Computed values

- Al5Co4Ru (P4/mmm): WC density of states within about 0.2 eV of the Fermi level 0.373 states/eV per atom
- GaRu3 (Fm-3m): HSE06 hybrid DFT density of states within about 0.2 eV of the Fermi level 0.537 states/eV per atom, spin polarisation near the Fermi level 80.32 %, elastic constant C11 106.7 GPa, elastic constant C12 328.6 GPa, elastic constant C44 156.8 GPa, largest spin moment on one atom 2.029 μB